Relaxed structures from a DFT study of these cases:
- an O vacancy with added H near the interface of monoclinic HfO2(001) on amorphous SiO2
- an O vacancy near the interface of monoclinic HfO2(001) on amorphous SiO2

They can include metastable forms and reference structures, such as a clean host or a free molecule. Learned potentials proposed many of the starting structures, and made any amorphous part.

A periodic cell (HHf50O177Si39, net moment 1 μB), relaxed in r2SCAN:
267
Lattice="11.4649 0 0 0.1224 11.5557 0 0 0 26.6217" pbc="T T T"
O 10.488 1.842 0.102
O 0.529 4.087 0.053
O 2.876 8.65 0.09
O 7.935 8.848 0.119
O 3.446 11.326 0.096
O 1.171 6.736 0.209
O 6.137 4.172 0.301
O 2.77 2.301 0.51
O 9.643 5.301 0.543
O 0.583 9.314 0.514
O 7.449 0.267 0.61
Hf 5.677 11.414 0.685
O 5.457 7.026 0.752
Hf 3.547 6.79 0.949
Hf 9.991 9.024 0.982
Hf 0.773 2.241 1.224
Hf 7.745 4.503 1.24
Hf 9.117 0.796 1.399
Hf 4.715 3.201 1.386
Hf 0.128 5.59 1.589
Hf 2.401 10.104 1.554
Hf 6.817 8.002 1.686
O 1.184 0.32 1.775
O 8.301 2.699 1.805
O 3.601 4.91 1.752
O 5.852 9.746 1.897
O 10.627 7.363 2.008
O 5.463 1.453 2.358
O 10.123 10.699 2.399
O 0.906 3.78 2.546
O 7.741 6.175 2.467
O 3.284 8.361 2.568
O 10.805 1.756 2.74
O 8.609 8.678 2.732
O 6.288 4.031 2.823
O 1.667 6.282 2.83
O 3.845 10.972 2.792
O 3.539 2.866 3.232
O 10.323 5.127 3.242
O 8.128 0.564 3.278
O 1.239 9.745 3.277
O 5.878 7.591 3.497
Hf 0.207 0.013 3.656
Hf 7.139 2.304 3.684
Hf 2.614 4.631 3.704
Hf 9.489 6.98 3.72
Hf 4.83 9.363 3.758
Hf 3.969 1.067 4.031
Hf 1.766 7.943 4.134
Hf 8.661 10.313 4.1
Hf 10.852 3.363 4.158
Hf 6.315 5.702 4.178
O 1.929 0.804 4.405
O 8.848 3.042 4.512
O 4.316 5.404 4.478
O 6.649 10.03 4.474
O 11.221 7.568 4.572
O 5.859 1.335 5.028
O 10.54 10.562 5.046
O 1.302 3.648 5.102
O 8.218 5.939 5.124
O 3.64 8.264 5.162
O 11.141 1.478 5.339
O 6.599 3.804 5.386
O 2.057 6.09 5.422
O 8.945 8.397 5.388
O 4.375 10.737 5.37
O 3.587 2.06 5.905
O 1.359 8.977 5.931
O 8.271 11.318 5.923
O 10.491 4.386 5.969
O 5.951 6.614 6.056
Hf 1.583 1.747 6.286
Hf 6.281 10.959 6.316
Hf 8.476 4.061 6.358
Hf 3.919 6.375 6.384
Hf 10.845 8.624 6.355
Hf 9.895 0.424 6.709
Hf 5.313 2.777 6.699
Hf 0.767 5.071 6.795
Hf 7.695 7.356 6.802
Hf 3.102 9.662 6.755
O 2.126 11.453 7.029
O 8.952 2.236 7.143
O 4.363 4.556 7.14
O 6.729 9.137 7.137
O 11.301 6.862 7.247
O 6.194 1.075 7.645
O 10.862 10.285 7.644
O 1.645 3.359 7.712
O 8.567 5.657 7.783
O 3.997 7.968 7.772
O 0.082 1.297 7.946
O 7.009 3.631 7.999
O 2.432 5.927 8.048
O 4.797 10.526 7.972
O 9.335 8.197 8.061
O 8.793 0.066 8.517
O 4.268 2.47 8.52
O 1.991 9.317 8.512
O 11.142 4.704 8.629
O 6.656 7.035 8.697
Hf 7.886 1.855 8.91
Hf 1.066 11.122 8.872
Hf 3.306 4.239 8.983
Hf 5.659 8.796 8.989
Hf 10.224 6.513 9.089
Hf 4.659 0.662 9.244
Hf 0.153 2.891 9.375
Hf 7.098 5.198 9.442
Hf 9.361 9.838 9.375
Hf 2.49 7.583 9.467
O 2.677 0.314 9.617
O 7.333 9.567 9.796
O 9.623 2.421 9.868
O 5.098 4.895 9.862
O 0.529 7.08 9.931
O 11.25 10.115 10.194
O 6.532 0.772 10.254
O 2.015 3.182 10.299
H 4.865 10.27 10.348
O 8.957 5.351 10.419
O 4.431 7.729 10.388
O 7.311 3.254 10.534
O 0.447 0.983 10.552
O 2.841 5.598 10.654
O 9.693 7.884 10.748
O 4.302 1.637 11.05
O 2.123 8.787 11.129
O 8.982 10.95 11.141
O 11.246 3.851 11.266
Hf 2.312 1.186 11.527
O 6.723 6.129 11.542
Hf 9.209 3.594 11.592
Hf 4.724 5.887 11.652
Hf 0.138 8.213 11.726
Hf 7.117 10.354 11.726
Hf 6.127 2.136 11.797
Hf 10.765 11.509 11.841
Hf 3.949 9.401 11.878
Hf 1.552 4.57 12.032
O 3.079 11.102 12.25
Hf 8.457 6.965 12.423
O 5.027 3.838 12.484
O 1.474 6.83 12.597
O 7.737 8.765 12.559
O 11.031 9.805 12.709
O 9.657 1.626 12.814
O 2.542 2.87 12.839
O 7.221 0.634 12.905
O 7.614 3.038 13.041
O 4.03 7.652 13.002
O 0.739 0.621 13.145
O 9.375 4.892 13.111
O 5.451 10.51 13.065
O 10.512 7.023 13.202
O 3.298 5.341 13.298
Si 3.994 3.108 13.536
O 4.779 1.586 13.588
Si 2.733 6.84 13.607
Si 8.262 1.68 13.656
O 0.496 4.723 13.68
Si 10.613 5.531 13.967
Si 5.025 0.051 14.235
O 1.624 9.796 14.268
O 8.098 6.832 14.403
Si 0.847 11.256 14.467
O 10.794 10.997 15.036
O 3.884 3.473 15.063
O 2.327 7.377 15.084
O 3.914 11.036 15.062
O 8.208 1.657 15.28
O 6.129 0.233 15.39
Si 1.63 8.773 15.541
O 8.974 9.072 15.537
O 10.43 5.346 15.569
O 1.513 0.382 15.733
Si 8.247 7.622 15.782
O 11.544 8.622 15.953
Si 10.359 9.748 15.991
Si 6.893 1.369 16.237
Si 2.909 11.107 16.312
O 6.006 2.727 16.432
O 6.786 7.828 16.42
Si 4.611 3.568 16.488
O 2.468 9.577 16.69
O 4.783 5.149 16.757
O 9.06 6.886 17.009
Si 10.28 5.834 17.101
O 3.544 2.967 17.531
O 10.233 10.313 17.484
O 3.438 0.314 17.566
O 0.185 6.548 17.587
O 7.21 0.766 17.702
O 4.588 7.696 17.661
Si 6.1 8.303 17.786
Si 4.226 6.131 17.926
O 6.329 9.891 17.861
O 2.65 5.964 18.14
O 10.033 4.677 18.254
Si 3.095 1.68 18.381
O 1.519 1.694 18.702
Si 7.043 11.066 18.716
Si 1.234 6.35 18.792
Si 10.079 10.569 19.058
O 5.023 5.636 19.244
O 6.675 7.692 19.189
O 10.76 0.357 19.44
O 8.482 10.672 19.37
O 1.375 7.706 19.642
O 3.995 1.718 19.704
Si 10.734 4.371 19.717
O 0.682 5.168 19.748
Si 0.4 1.454 19.854
O 10.774 9.363 19.894
O 5.961 11.365 19.877
O 11.033 2.819 20.006
Si 6.171 6.423 20.056
O 7.419 5.456 20.338
Si 0.751 8.91 20.492
O 1.838 10.124 20.457
Si 4.84 0.773 20.697
O 9.825 4.854 20.971
O 1.199 0.996 21.211
O 5.862 1.702 21.521
O 5.478 6.815 21.48
Si 8.35 5.011 21.582
Si 2.213 11.233 21.596
O 3.82 11.539 21.571
O 5.229 4.186 21.977
O 0.556 8.479 22.047
O 7.76 3.591 22.166
Si 6.257 2.997 22.379
Si 5.038 5.691 22.561
O 8.306 6.184 22.725
O 1.725 10.602 23.031
O 3.544 5.826 23.097
Si 0.748 9.328 23.41
O 6.057 2.48 23.91
O 5.998 5.815 23.859
Si 7.386 6.594 24.014
O 10.776 9.81 23.951
O 10.12 0.699 24.328
O 7.102 8.157 24.272
O 11.242 2.981 24.414
O 1.694 4.701 24.358
O 8.275 10.402 24.498
O 3.525 1.428 24.588
Si 3.21 5.183 24.557
O 1.331 8.396 24.595
O 10.688 5.493 24.762
Si 9.803 10.761 24.802
Si 4.799 2.434 24.903
O 4.123 3.89 24.931
Si 0.324 4.36 25.066
Si 11.088 1.608 25.203
O 8.126 6.018 25.344
Si 7.266 9.412 25.303
O 1.12 1.057 25.666
O 3.45 6.232 25.705
O 5.934 10.2 25.721
Si 9.677 6.213 25.791
Si 2.752 1.092 25.978
O 10.13 7.724 26.008
Si 1.376 8.219 26.196
O 5.208 1.836 26.373
O 9.971 10.767 26.421

A periodic cell (HHf50O177Si39, charge +2, net moment 1 μB), relaxed in r2SCAN:
267
Lattice="11.4649 0 0 0.1224 11.5557 0 0 0 26.6217" pbc="T T T"
O 0.53 4.088 0.036
O 10.482 1.847 0.082
O 2.885 8.653 0.083
O 7.935 8.858 0.108
O 3.443 11.326 0.105
O 1.188 6.74 0.213
O 6.109 4.17 0.291
O 2.769 2.3 0.503
O 9.646 5.298 0.547
O 0.59 9.314 0.502
O 7.449 0.274 0.592
Hf 5.682 11.412 0.632
O 5.477 7.018 0.731
Hf 3.564 6.788 0.901
Hf 9.993 9.026 0.949
Hf 0.769 2.246 1.196
Hf 7.728 4.516 1.209
Hf 9.119 0.804 1.367
Hf 4.691 3.197 1.359
Hf 2.397 10.101 1.542
Hf 0.127 5.593 1.563
Hf 6.812 8.022 1.661
O 1.18 0.321 1.774
O 8.285 2.71 1.792
O 3.588 4.922 1.752
O 5.825 9.754 1.887
O 10.629 7.37 2.005
O 5.45 1.462 2.358
O 10.117 10.709 2.388
O 0.897 3.785 2.531
O 7.735 6.184 2.455
O 3.274 8.358 2.571
O 10.799 1.764 2.726
O 8.603 8.686 2.717
O 6.279 4.045 2.813
O 3.817 10.964 2.83
O 1.637 6.282 2.853
O 3.514 2.862 3.215
O 10.314 5.13 3.235
O 8.118 0.569 3.258
O 1.224 9.741 3.275
O 5.867 7.596 3.484
Hf 0.2 0.013 3.627
Hf 7.128 2.306 3.645
Hf 2.605 4.634 3.678
Hf 9.485 6.979 3.683
Hf 4.816 9.36 3.749
Hf 3.962 1.077 4.009
Hf 10.842 3.369 4.127
Hf 6.303 5.708 4.145
Hf 1.76 7.944 4.116
Hf 8.656 10.321 4.057
O 1.921 0.802 4.414
O 8.837 3.04 4.508
O 4.305 5.402 4.485
O 6.638 10.044 4.464
O 11.213 7.57 4.575
O 5.851 1.335 5.03
O 10.52 10.562 5.033
O 1.286 3.65 5.096
O 8.205 5.935 5.114
O 3.625 8.267 5.173
O 11.127 1.479 5.326
O 6.584 3.811 5.38
O 2.046 6.093 5.44
O 8.93 8.393 5.376
O 4.373 10.728 5.42
O 3.579 2.087 5.887
O 1.349 8.993 5.948
O 8.256 11.338 5.899
O 10.482 4.392 5.964
O 5.942 6.628 6.044
Hf 1.577 1.765 6.251
Hf 8.471 4.067 6.326
Hf 10.83 8.618 6.32
Hf 6.287 10.967 6.284
Hf 3.914 6.374 6.362
Hf 9.872 0.439 6.658
Hf 5.308 2.788 6.666
Hf 0.752 5.078 6.776
Hf 7.702 7.335 6.756
Hf 3.08 9.67 6.753
O 8.956 2.244 7.143
O 6.72 9.135 7.115
O 2.12 11.475 7.058
O 4.366 4.566 7.159
O 11.286 6.873 7.254
O 6.205 1.089 7.648
O 10.85 10.3 7.617
O 1.638 3.373 7.716
O 8.57 5.663 7.772
O 3.974 7.97 7.787
O 0.053 1.321 7.932
O 7.011 3.63 8.001
O 2.425 5.939 8.073
O 9.31 8.211 8.065
O 4.791 10.525 8.087
O 8.775 0.052 8.512
O 4.224 2.448 8.494
O 11.14 4.719 8.639
O 1.995 9.344 8.566
O 6.646 7.008 8.677
Hf 0.927 11.114 8.788
Hf 7.93 1.874 8.9
Hf 5.671 8.745 8.902
Hf 3.303 4.25 8.975
Hf 10.209 6.52 9.079
Hf 4.784 0.721 9.219
Hf 0.16 2.914 9.364
Hf 7.102 5.179 9.431
Hf 9.306 9.827 9.377
Hf 2.475 7.571 9.475
O 2.741 0.124 9.645
O 7.252 9.577 9.838
O 9.647 2.397 9.886
O 5.095 4.883 9.887
O 0.523 7.107 9.944
H 3.038 10.778 9.966
O 11.192 10.135 10.16
O 6.565 0.783 10.272
O 2.033 3.162 10.306
O 8.953 5.341 10.403
O 4.449 7.892 10.446
O 0.522 0.957 10.511
O 7.318 3.252 10.539
O 2.861 5.627 10.67
O 9.673 7.889 10.763
O 4.303 1.647 11.015
O 2.121 8.791 11.179
O 8.978 10.944 11.171
O 11.254 3.845 11.262
Hf 2.308 1.23 11.585
Hf 9.211 3.601 11.598
O 6.713 6.107 11.558
Hf 4.737 5.818 11.7
Hf 7.135 10.418 11.732
Hf 6.13 2.152 11.821
Hf 0.11 8.183 11.76
Hf 10.785 11.524 11.822
Hf 1.537 4.58 12.049
Hf 3.885 9.313 12.006
O 3.091 11.081 12.145
Hf 8.428 6.973 12.441
O 5.024 3.835 12.52
O 7.589 8.738 12.49
O 1.485 6.803 12.613
O 11.042 9.822 12.677
O 9.665 1.622 12.811
O 7.223 0.65 12.916
O 2.532 2.87 12.863
O 7.625 3.041 13.046
O 0.782 0.607 13.115
O 9.362 4.909 13.102
O 4.034 7.571 13.072
O 5.448 10.501 13.052
O 10.51 7.028 13.206
O 3.272 5.279 13.341
O 4.754 1.573 13.562
Si 3.979 3.11 13.582
Si 8.28 1.688 13.677
O 0.468 4.718 13.676
Si 2.712 6.777 13.668
Si 10.591 5.534 13.988
Si 5.034 0.046 14.239
O 1.641 9.768 14.243
O 8.119 6.875 14.403
Si 0.871 11.241 14.452
O 3.919 10.996 15.029
O 10.812 11.006 14.995
O 3.869 3.415 15.111
O 2.298 7.352 15.116
O 8.222 1.653 15.291
O 6.131 0.254 15.383
O 8.975 9.113 15.525
O 10.414 5.349 15.578
Si 1.625 8.77 15.556
O 1.543 0.378 15.696
Si 8.264 7.657 15.799
O 11.536 8.648 15.946
Si 10.359 9.784 15.991
Si 6.901 1.375 16.258
Si 2.932 11.108 16.305
O 6.027 2.74 16.43
O 6.797 7.834 16.417
Si 4.626 3.57 16.526
O 4.784 5.16 16.728
O 2.474 9.584 16.681
O 9.099 6.93 17.006
Si 10.298 5.853 17.119
O 3.481 0.339 17.523
O 10.251 10.377 17.467
O 3.581 2.984 17.59
O 0.225 6.548 17.563
O 7.206 0.764 17.713
O 4.602 7.699 17.655
Si 6.112 8.306 17.791
O 6.342 9.895 17.849
Si 4.249 6.133 17.924
O 2.676 5.959 18.143
O 10.042 4.707 18.269
Si 3.119 1.671 18.397
O 1.54 1.655 18.693
Si 7.053 11.055 18.728
Si 1.261 6.358 18.79
Si 10.096 10.583 19.057
O 5.073 5.622 19.215
O 6.699 7.692 19.184
O 8.498 10.663 19.361
O 10.768 0.366 19.466
O 1.406 7.723 19.621
O 4.01 1.674 19.72
Si 10.756 4.383 19.728
O 0.696 5.191 19.751
Si 0.423 1.455 19.861
O 10.798 9.358 19.854
O 5.974 11.331 19.893
O 11.073 2.831 19.988
Si 6.204 6.416 20.048
O 7.455 5.459 20.343
Si 0.769 8.918 20.476
O 1.85 10.136 20.457
Si 4.859 0.741 20.72
O 9.852 4.844 20.991
O 1.226 1.006 21.218
O 5.887 1.679 21.526
O 5.492 6.801 21.464
Si 8.373 4.998 21.59
Si 2.227 11.235 21.605
O 3.838 11.521 21.602
O 5.247 4.169 21.959
O 0.558 8.482 22.029
O 7.777 3.578 22.166
Si 6.275 2.983 22.37
Si 5.047 5.673 22.537
O 8.321 6.16 22.747
O 1.722 10.602 23.036
O 3.549 5.804 23.066
Si 0.751 9.322 23.396
O 6.06 2.48 23.908
O 5.991 5.8 23.851
Si 7.38 6.57 24.016
O 10.78 9.792 23.954
O 10.126 0.692 24.309
O 1.686 4.721 24.343
O 7.109 8.138 24.268
O 11.25 2.978 24.394
Si 3.21 5.175 24.525
O 8.277 10.4 24.483
O 3.524 1.411 24.579
O 1.335 8.384 24.583
O 10.672 5.484 24.756
Si 9.806 10.757 24.781
Si 4.794 2.426 24.882
O 4.103 3.875 24.93
Si 0.32 4.36 25.043
Si 11.088 1.607 25.18
Si 7.271 9.402 25.275
O 8.105 6.003 25.369
O 1.116 1.062 25.675
O 3.461 6.227 25.675
O 5.936 10.188 25.699
Si 9.665 6.2 25.785
Si 2.751 1.087 25.967
O 10.126 7.711 26.01
Si 1.385 8.219 26.179
O 5.201 1.827 26.362
O 9.968 10.772 26.408

A periodic cell (HHf50O177Si39, charge +3), relaxed in r2SCAN:
267
Lattice="11.4649 0 0 0.1224 11.5557 0 0 0 26.6217" pbc="T T T"
O 0.523 4.116 0.03
O 10.472 1.876 0.066
O 2.889 8.682 0.081
O 7.936 8.885 0.101
O 3.435 11.352 0.103
O 1.208 6.763 0.234
O 6.085 4.198 0.288
O 2.758 2.328 0.492
O 0.589 9.337 0.5
O 7.442 0.309 0.566
O 9.642 5.324 0.557
Hf 5.679 11.433 0.592
O 5.5 7.045 0.704
Hf 3.587 6.819 0.866
Hf 9.99 9.056 0.936
Hf 0.756 2.281 1.183
Hf 7.706 4.558 1.196
Hf 9.108 0.84 1.344
Hf 4.667 3.224 1.341
Hf 2.388 10.13 1.536
Hf 0.12 5.624 1.56
Hf 6.809 8.063 1.654
O 1.171 0.353 1.769
O 8.269 2.751 1.783
O 3.579 4.971 1.757
O 5.811 9.791 1.879
O 10.627 7.406 2.01
O 5.435 1.504 2.352
O 10.104 10.748 2.375
O 0.885 3.818 2.527
O 7.728 6.223 2.458
O 3.26 8.386 2.576
O 10.785 1.802 2.716
O 8.595 8.722 2.715
O 6.268 4.09 2.812
O 3.798 10.997 2.832
O 1.604 6.308 2.889
O 8.096 0.604 3.231
O 3.486 2.895 3.193
O 10.298 5.167 3.237
O 1.21 9.774 3.272
O 5.842 7.628 3.468
Hf 0.191 0.049 3.61
Hf 7.117 2.344 3.621
Hf 2.598 4.671 3.673
Hf 9.481 7.015 3.674
Hf 4.803 9.396 3.737
Hf 3.949 1.119 3.989
Hf 8.646 10.366 4.035
Hf 10.829 3.408 4.114
Hf 6.291 5.752 4.139
Hf 1.75 7.982 4.114
O 1.908 0.841 4.417
O 8.822 3.074 4.511
O 4.294 5.429 4.512
O 6.626 10.076 4.462
O 11.205 7.609 4.586
O 5.832 1.381 5.018
O 10.502 10.605 5.018
O 1.267 3.699 5.096
O 8.191 5.977 5.119
O 3.618 8.312 5.191
O 11.116 1.524 5.315
O 6.571 3.867 5.387
O 8.923 8.43 5.385
O 4.357 10.77 5.414
O 2.038 6.144 5.472
O 3.563 2.167 5.86
O 8.24 11.415 5.863
O 10.467 4.443 5.961
O 5.931 6.711 6.039
O 1.34 9.051 5.951
Hf 1.565 1.825 6.233
Hf 8.463 4.105 6.319
Hf 10.826 8.661 6.316
Hf 6.277 11.036 6.254
Hf 3.904 6.432 6.367
Hf 9.857 0.488 6.626
Hf 5.283 2.855 6.646
Hf 7.704 7.371 6.742
Hf 0.73 5.132 6.779
Hf 3.07 9.721 6.752
O 6.77 9.211 7.123
O 2.131 11.535 7.069
O 8.944 2.287 7.15
O 4.383 4.652 7.206
O 11.261 6.925 7.278
O 6.178 1.169 7.627
O 10.826 10.357 7.595
O 1.623 3.438 7.723
O 8.541 5.713 7.784
O 3.96 8.008 7.835
O 0.039 1.375 7.912
O 7 3.669 8.01
O 2.393 6.007 8.121
O 9.277 8.245 8.099
O 4.798 10.591 8.057
O 8.709 0.07 8.475
O 4.161 2.507 8.458
O 11.093 4.754 8.634
O 1.949 9.382 8.573
O 6.562 7.009 8.706
Hf 5.68 8.793 8.825
Hf 0.911 11.176 8.763
Hf 7.902 1.901 8.886
Hf 3.298 4.336 8.986
Hf 10.17 6.545 9.091
Hf 4.742 0.802 9.167
Hf 0.145 2.966 9.348
Hf 9.267 9.891 9.345
Hf 7.074 5.186 9.438
Hf 2.409 7.659 9.519
O 2.765 0.06 9.673
O 9.64 2.395 9.875
O 7.201 9.574 9.921
H 3.084 10.682 9.861
O 5.107 4.797 9.975
O 0.507 7.112 9.968
O 11.14 10.214 10.109
O 6.507 0.758 10.245
O 2.026 3.268 10.321
O 8.903 5.325 10.42
O 0.539 1.004 10.475
O 7.299 3.217 10.549
O 4.412 8.802 10.482
O 2.975 5.774 10.715
O 9.666 7.825 10.814
O 4.278 1.694 10.982
O 8.969 10.969 11.16
O 11.231 3.869 11.253
O 1.977 8.758 11.281
Hf 2.303 1.258 11.544
Hf 9.193 3.568 11.59
O 6.673 6.134 11.621
Hf 6.131 2.073 11.819
Hf 4.772 5.613 11.842
Hf 11.502 8.095 11.839
Hf 7.217 10.323 11.812
Hf 10.793 11.517 11.782
Hf 1.511 4.572 12.078
O 3.126 11.175 12.219
Hf 3.621 9.333 12.254
Hf 8.428 6.897 12.504
O 5.035 3.73 12.626
O 7.769 8.732 12.637
O 11.025 9.803 12.646
O 1.467 6.702 12.676
O 9.669 1.601 12.8
O 7.234 0.599 12.928
O 2.513 2.82 12.871
O 7.612 2.99 13.036
O 4.038 7.425 13.012
O 5.462 10.442 12.976
O 0.779 0.552 13.06
O 9.341 4.853 13.124
O 10.509 6.949 13.285
O 3.248 5.154 13.411
O 4.735 1.466 13.554
Si 3.947 2.981 13.637
Si 8.29 1.654 13.678
O 0.431 4.596 13.694
Si 2.732 6.666 13.691
Si 10.572 5.435 14.038
O 1.728 9.659 14.15
Si 5.201 11.51 14.216
Si 0.926 11.163 14.377
O 8.118 6.785 14.455
O 4.012 10.785 15
O 10.904 10.919 14.989
O 2.386 7.29 15.131
O 3.817 3.256 15.166
O 8.236 1.612 15.289
O 6.154 0.204 15.366
Si 1.675 8.696 15.529
O 9.026 9.046 15.523
O 1.666 0.319 15.556
O 10.411 5.258 15.623
Si 8.292 7.606 15.829
O 0.119 8.553 15.867
Si 10.42 9.703 15.979
Si 6.913 1.329 16.257
Si 3.001 11.041 16.251
O 6.033 2.691 16.415
O 6.824 7.823 16.422
Si 4.625 3.507 16.545
O 4.761 5.107 16.677
O 2.469 9.55 16.654
O 9.126 6.885 17.035
Si 10.315 5.795 17.16
O 3.538 0.32 17.436
O 10.354 10.288 17.456
O 0.25 6.491 17.577
O 4.614 7.649 17.63
O 7.211 0.719 17.709
O 3.618 2.955 17.658
Si 6.114 8.278 17.79
O 6.311 9.871 17.848
Si 4.272 6.078 17.902
O 2.705 5.907 18.16
O 10.056 4.659 18.31
Si 3.147 1.599 18.388
O 1.565 1.553 18.661
Si 7.074 11.003 18.726
Si 1.289 6.305 18.808
Si 10.141 10.517 19.041
O 5.146 5.561 19.157
O 6.714 7.669 19.174
O 8.536 10.585 19.296
O 10.788 0.312 19.455
O 1.436 7.671 19.634
O 4.029 1.547 19.708
Si 0.456 1.39 19.849
Si 10.786 4.327 19.76
O 0.722 5.142 19.772
O 10.831 9.304 19.858
O 6.045 11.274 19.935
O 11.123 2.775 19.984
Si 6.237 6.378 20.026
O 7.5 5.447 20.345
Si 0.8 8.868 20.488
O 1.889 10.08 20.464
Si 4.896 0.671 20.739
O 9.881 4.779 21.025
O 1.27 0.954 21.201
O 5.489 6.766 21.42
O 5.893 1.654 21.528
Si 8.397 4.97 21.604
Si 2.265 11.184 21.608
O 3.879 11.455 21.628
O 5.248 4.149 21.945
O 0.57 8.449 22.042
O 7.779 3.558 22.17
Si 6.276 2.965 22.363
Si 5.05 5.657 22.512
O 8.339 6.136 22.758
O 3.552 5.8 23.041
O 1.741 10.574 23.04
Si 0.756 9.307 23.397
O 5.991 5.801 23.827
O 6.051 2.479 23.905
Si 7.382 6.564 24.009
O 10.789 9.799 23.95
O 10.127 0.707 24.292
O 1.678 4.757 24.338
O 7.12 8.135 24.26
O 11.252 2.999 24.383
Si 3.208 5.192 24.504
O 8.282 10.406 24.465
O 3.511 1.425 24.57
O 1.329 8.372 24.591
O 10.66 5.502 24.756
Si 9.81 10.771 24.764
Si 4.781 2.44 24.87
O 4.091 3.889 24.923
Si 0.314 4.383 25.034
Si 11.082 1.627 25.165
Si 7.277 9.408 25.255
O 8.093 6.007 25.38
O 1.105 1.082 25.673
O 3.471 6.25 25.651
O 5.939 10.197 25.679
Si 9.655 6.216 25.787
Si 2.739 1.109 25.959
O 10.122 7.724 26.015
Si 1.389 8.237 26.185
O 5.186 1.848 26.354
O 9.966 10.795 26.394
